Nb2Mo3Al in R-3m
functional: PET-OMat-S (machine-learned potential)
arithmetic mean of the Voigt and Reuss shear moduli: 84.76 GPa
E_VRH: 222.0 GPa
C11: 330.9 GPa
C12: 161.6 GPa
C13: 113.5 GPa
C33: 316.4 GPa

SrOs2O6 in P-31m
functional: DFT (LDA)
arithmetic mean of the Voigt and Reuss shear moduli: 36.84 GPa
E_VRH: 99.29 GPa
C11: 226.1 GPa
C12: 160.1 GPa
C13: 72.63 GPa
C33: 91.74 GPa

Rb2NaGaI4 in P2/m
functional: PET-OMat-S (machine-learned potential)
arithmetic mean of the Voigt and Reuss shear moduli: 6.01 GPa
E_VRH: 15.45 GPa
Voigt-Reuss-Hill Poisson ratio ν_VRH: 0.285
longitudinal acoustic velocity (polycrystalline average): 2.338 km s⁻¹
shear sound speed (polycrystalline): 1.281 km s⁻¹
θD^el: 120.7 K

AuCu4In in F-43m
functional: PET-OMat-S (machine-learned potential)
arithmetic mean of the Voigt and Reuss shear moduli: 26.67 GPa
E_VRH: 74.10 GPa
C11: 140.1 GPa
C12: 97.28 GPa
C44: 30.91 GPa
Voigt-Reuss-Hill Poisson ratio ν_VRH: 0.389

Li2BeSnTe4 in I-4
functional: MACE-MPA-0 (machine-learned potential)
arithmetic mean of the Voigt and Reuss shear moduli: 13.72 GPa
E_VRH: 35.60 GPa
C11: 38.16 GPa
C12: 21.43 GPa
C13: 25.55 GPa
C33: 45.34 GPa

NaIrS2 in R-3m
functional: PET-MAD-S 1.6+D3(BJ) (machine-learned potential)
arithmetic mean of the Voigt and Reuss shear moduli: 42.36 GPa
E_VRH: 106.9 GPa
C11: 170.8 GPa
C12: 53.12 GPa
C13: 44.57 GPa
C33: 86.10 GPa

SrHfNiAs2 in I-4m2
functional: PET-OMat-S (machine-learned potential)
arithmetic mean of the Voigt and Reuss shear moduli: 23.48 GPa
E_VRH: 62.88 GPa
C11: 114.8 GPa
C12: 50.00 GPa
C13: 46.08 GPa
C33: 81.18 GPa

RbLiMgO2 in C2/m
functional: DFT-PBEsol
arithmetic mean of the Voigt and Reuss shear moduli: 24.50 GPa
E_VRH: 64.18 GPa
Voigt-Reuss-Hill Poisson ratio ν_VRH: 0.310
longitudinal acoustic velocity (polycrystalline average): 4.982 km s⁻¹
shear sound speed (polycrystalline): 2.615 km s⁻¹